ZrRu(110)/CaTiSiO$_{5}$(100) was studied in r2SCAN+rVV10, where its closest atomic contact across the interface equals 2.08 Å and its interface dipole potential equals 0.372 eV.
TiRu(100)/Sr$_{2}$PdO$_{3}$(001) was studied in r2SCAN+rVV10 with HSE06 band edges (remark: this method failed a lab check: a barrier's change between two metals on one substrate), where its n-type SBH equals 0.982 eV and its p-type SBH equals 1.05 eV.
the rock salt-type NaF(110)/Sb(0001) interface was studied in r2SCAN+rVV10, where its equilibrium interface separation d$_{eq}$ equals 3.00 Å.
NiSi$_{2}$(111)/CaCl$_{2}$(010) was studied in r2SCAN+rVV10 (remark: this method failed a lab check: work of separation), where its work of separation (WoS) equals 0.255 J m-2.
single-layer MoTe$_{2}$/Hf(10$\bar{1}$0) was studied in r2SCAN+rVV10, where its ideal work of separation (unrelaxed) equals 1.73 J m-2, its interfacial separation d$_{int}$ equals 2.41 Å, its WF of the contact equals 4.00 eV and its VL shift on addition of the two-dimensional layer equals 0.398 eV.
R-3m Ba3Nb2O8(01-12) on P-3m1 La2O2Se(01-11) was studied in r2SCAN+rVV10, where its work of separation (WoS) equals 0.719 J m-2, its closest atomic contact across the interface equals 2.38 Å and its interface dipole potential equals -0.856 eV.
Zr3In on amorphous ZrO2 was studied in r2SCAN (remark: a learned potential made the glass), where its metal work function after separation from the dielectric equals 3.50 eV and its work of separation W$_{sep}$ without relaxation equals 3.57 J m-2.
CrIrO$_{4}$ [I4$_{1}$md] (double counting: following, kelvin: 600) was studied in r2SCAN+DMFT at 600 K, paramagnetic, where its DMFT gap in the paramagnetic phase equals 0.0 eV, its largest persistent on-site moment along one axis in the paramagnetic DMFT solution equals 2.74 μ_B and its largest equal-time local moment ⟨m_z²⟩^(1/2) from dynamical mean-field theory (DMFT) equals 2.96 μ_B.
Tl in contact with CdTe(110) was studied in r2SCAN with HSE06 band edges (remark: this method failed a lab check: a barrier's change between two contacts on one III–V crystal; this method failed a lab check: a barrier's change between two nitrides or other such compounds on Si or Ge), where its n-type SBH equals 0.297 eV and its p-type SBH equals 0.946 eV.
SrO(100) deposited on cubic ZnS(110) was studied in r2SCAN+rVV10 with HSE06 band edges, where its VBO (SrO − ZnS) equals -0.483 eV and its CBO (SrO − ZnS) equals 0.888 eV.
PtO$_{2}$(010) deposited on Bi$_{2}$GeTe$_{4}$(0001) was studied in r2SCAN+rVV10 with HSE06 band edges, where its VBO (PtO$_{2}$ − Bi$_{2}$GeTe$_{4}$) equals -1.33 eV and its CBO (PtO$_{2}$ − Bi$_{2}$GeTe$_{4}$) equals 0.436 eV.
Within r2SCAN+rVV10 with HSE06 band edges, Na$_{2}$S(110) deposited on SiC$_{2}$N$_{4}$(110), lattice match 2 is found to have a VBO (Na$_{2}$S − SiC$_{2}$N$_{4}$) of 0.660 eV and a CBO (Na$_{2}$S − SiC$_{2}$N$_{4}$) of -1.32 eV.